DFT results

[r²SCAN+U] O6 Si2 W1 in C2/c, #15, (11-1) surface, top layer O, then Si: filled surface states above valence top = 0.23 eV, tensile surface stress averaged over directions = -0.6 N/m
[r2SCAN] hexagonal Li2O2 in P63/mmc, (10-12) surface, ending in O over Li: filled surface states above valence top = 0.92 eV, tensile surface stress averaged over directions = -0.2 N/m
[r²SCAN+rVV10] Mg2 Se4 Sn1 in Pnma, #62, (010) surface, top layer half a layer of MgSe2, then MgSnSe2: filled surface states above valence top = 0.59 eV, tensile surface stress averaged over directions = -0.2 N/m
[r²SCAN+rVV10] delta-GeS2 in I41/acd, #142, (110) surface, top layer half a layer of S, then GeS: filled surface states above valence top = 0.71 eV, empty surface states below conduction bottom = 0.58 eV, tensile surface stress averaged over directions = 0.1 N/m